Calculated properties

## Mo₂NbSe₂Te₄ (space group P3m1), neutral vacancy on the molybdenum sublattice (site 2 of 2), 36-site supercell, all Δμ = 0 relative to the elemental phases
PET-OMat-S (machine-learned potential) results
remark: doubtful: it includes the strain energy of another functional's geometry
energy of formation: 2.97 eV

## AuCuSi (space group F4̄3m), neutral vacancy on the gold sublattice, 24-site supercell, all Δμ = 0 relative to the elemental phases
HSE06 results
remark: doubtful: it includes the strain energy of another functional's geometry
energy of formation: 1.41 eV

## CoNi₂Si₄Ti₂ (space group P3̄m1), neutral cobalt on the titanium site, 36-site supercell, all Δμ = 0 relative to the elemental phases
HSE06 results
remark: doubtful: it includes the strain energy of another functional's geometry
energy of formation: 1.02 eV

## MgBeZn2O4 (space group I-42m), neutral Zn vacancy, 40-atom cell, from the pure elements
rMS-RPBEl results
remark: doubtful: it includes the strain energy of another functional's geometry
energy of formation: 5.06 eV

## GeO₈Ti₃ (space group P4̄m2), neutral oxygen self-interstitial, 48-site supercell, all Δμ = 0 relative to the elemental phases
MACE-MPA-0 (machine-learned potential) results
energy of formation: 1.37 eV

## GePd₅Sn (space group P4/mmm), neutral vacancy on the tin sublattice, 28-site supercell, all Δμ = 0 relative to the elemental phases
PBEsol results
energy of formation: 3.88 eV

## Au12CuIn3 (space group Amm2), neutral In vacancy (site 2 of 2), 32-atom cell, from the pure elements
HSE06 results
remark: doubtful: it includes the strain energy of another functional's geometry
energy of formation: 1.25 eV

## Cr₃Nb₂Si (space group P6₃/mmc), neutral chromium on the niobium site, 36-site supercell, all Δμ = 0 relative to the elemental phases
HSE06 results
remark: doubtful: it includes the strain energy of another functional's geometry
energy of formation: 2.82 eV

## CuCoCr4S8 (space group F-43m), neutral Cu interstitial, 28-atom cell, from the pure elements
PBEsol results
remark: doubtful
energy of formation: 0.95 eV

## Ca₂CoPt₃Si₄ (space group P4̄m2), neutral cobalt on the platinum site (5-fold site), 30-site supercell, all Δμ = 0 relative to the elemental phases
HSE06 results
remark: doubtful: it includes the strain energy of another functional's geometry
energy of formation: 1.56 eV

## HfSn2S6 (space group P-3m1), neutral Li interstitial, 36-atom cell, from the pure elements
r2SCAN+rVV10 results
remark: doubtful: it includes the strain energy of another functional's geometry
energy of formation: -1.75 eV

## CoMnRhZn (space group F4̄3m), neutral cobalt on the manganese site, 32-site supercell, all Δμ = 0 relative to the elemental phases
r2SCAN+rVV10 results
energy of formation: -0.07 eV